Computed values

crystal; symmetry; system; method; remark; result
wurtzite gallium(III) nitride; -; (As_N + Zn_Ga) complex, lowest formation energy configuration for each q; DFT (r2SCAN); "the spin is unsure; not checked against measurements"; "relaxation volume (charge +1, Fermi level at the valence band top) 16.7 Å³; relaxation volume (charge +1, Fermi level at the conduction band bottom) 22.4 Å³; slope of the formation energy with tensile biaxial strain in the (001) plane (charge +1, Fermi level at the valence band top) -270 meV/%; slope of the formation energy with tensile strain under uniaxial stress along [100] (charge +1, Fermi level at the valence band top, minimum over orientations) -151 meV/%; slope of the formation energy with tensile strain under uniaxial stress along [100] (charge +1, Fermi level at the valence band top, maximum over orientations) -61 meV/%"
monoclinic HfO2; P21/c; W on Hf's site next to Y on Hf's site, in its lowest form at each charge; DD-r2SCAN; not checked against measurements; "relaxation volume (charge +1, Fermi level at the valence band top) 0.3 Å³; relaxation volume (charge +1, Fermi level at the conduction band bottom) 1.5 Å³; slope of the formation energy with tensile biaxial strain in the (001) plane (charge +1, Fermi level at the valence band top) -8 meV/%; slope of the formation energy with tensile strain under uniaxial stress along [100] (charge +1, Fermi level at the valence band top) 27 meV/%"
corundum (aluminium oxide); -; (Ca_Al + Hf_Al) complex, lowest formation energy configuration for each q; hybrid DFT (HSE06); not checked against measurements; "relaxation volume (charge +1, Fermi level at the valence band top) 22.9 Å³; relaxation volume (charge +1, Fermi level at the conduction band bottom) 31.1 Å³"
4H-SiC; P63mc; B on Si's site next to Be on Si's site, in its lowest form at each charge; DD-r2SCAN; "the pair may not be bound; not checked against measurements"; "relaxation volume (charge -2, Fermi level at the valence band top) -5.6 Å³; relaxation volume (charge -2, Fermi level at the conduction band bottom) -6.5 Å³; slope of the formation energy with tensile biaxial strain in the (001) plane (charge -2, Fermi level at the valence band top) 215 meV/%; slope of the formation energy with tensile strain under uniaxial stress along [100] (charge -2, Fermi level at the valence band top, minimum over orientations) 74 meV/%; slope of the formation energy with tensile strain under uniaxial stress along [100] (charge -2, Fermi level at the valence band top, maximum over orientations) 92 meV/%"
zinc-blende aluminium arsenide; F-43m, #216; (Hf_Al + v_Al) complex, in the energetically most favorable arrangement on its migration route; hybrid DFT (HSE06); not checked against measurements; "relaxation volume (charge -2, Fermi level at the valence band top) -8.1 Å³; relaxation volume (charge -2, Fermi level at the conduction band bottom) -1.2 Å³"
rock-salt magnesia; -; Re_Mg center, lowest formation energy configuration for each q; hybrid DFT (HSE06); not checked against measurements; "relaxation volume (charge +1, Fermi level at the valence band top) 3.5 Å³; relaxation volume (charge +1, Fermi level at the conduction band bottom) 13.8 Å³"
HfSiO4; I41/amd; Al on Si's site next to interstitial H, in its lowest form at each charge; HSEsol; not checked against measurements; "relaxation volume (charge +1, Fermi level at the valence band top) 5.7 Å³; relaxation volume (charge +1, Fermi level at the conduction band bottom) 9.3 Å³"
trinickel silicide; Pm-3m, #221; Cl_i center, ground-state configuration, Cl adjacent to 6 Ni; DFT (r2SCAN); rough, from a coarse k-mesh; relaxation volume 26.7 Å³
wurtzite aluminium nitride; P63mc, #186; (B_Al + Ca_Al) complex, lowest formation energy configuration for each q; hybrid DFT (HSE06); not checked against measurements; "relaxation volume (charge -1, Fermi level at the valence band top) 6.4 Å³; relaxation volume (charge -1, Fermi level at the conduction band bottom) -0.6 Å³; slope of the formation energy with tensile biaxial strain in the (001) plane (charge -1, Fermi level at the valence band top) -340 meV/%; slope of the formation energy with tensile strain under uniaxial stress along [100] (charge -1, Fermi level at the valence band top, minimum over orientations) -168 meV/%; slope of the formation energy with tensile strain under uniaxial stress along [100] (charge -1, Fermi level at the valence band top, maximum over orientations) -26 meV/%"
rutile germanium oxide; P42/mnm, #136; (Sb_Ge + v_O) complex, lowest formation energy configuration for each q; DD-r2SCAN; "the pair may not be bound; not checked against measurements"; "relaxation volume (charge +3, Fermi level at the valence band top) 10.2 Å³; relaxation volume (charge +3, Fermi level at the conduction band bottom) 35.2 Å³; slope of the formation energy with tensile biaxial strain in the (001) plane (charge +3, Fermi level at the valence band top) -162 meV/%; slope of the formation energy with tensile strain under uniaxial stress along [100] (charge +3, Fermi level at the valence band top) -42 meV/%"
zinc-blende gallium(III) phosphide; F-43m, #216; (Zn_Ga + v_Ga) complex, in the energetically most favorable arrangement on its migration route; DFT-PBEsol; "the pair may not be bound; a rival form or path lies close; not checked against measurements"; "relaxation volume (charge -4, Fermi level at the valence band top) -16.2 Å³; relaxation volume (charge -4, Fermi level at the conduction band bottom) -2.6 Å³"
hafnium zirconate; Pc, #7; (La_Zr + W_Hf) complex, ordered phase of the alloy, minimum-energy defect configuration at each q; hybrid DFT (HSE06); not checked against measurements; "relaxation volume (charge +1, Fermi level at the valence band top) 10.2 Å³; relaxation volume (charge +1, Fermi level at the conduction band bottom) 12.0 Å³; slope of the formation energy with tensile biaxial strain in the (001) plane (charge +1, Fermi level at the valence band top) -202 meV/%; slope of the formation energy with tensile strain under uniaxial stress along [100] (charge +1, Fermi level at the valence band top) -97 meV/%"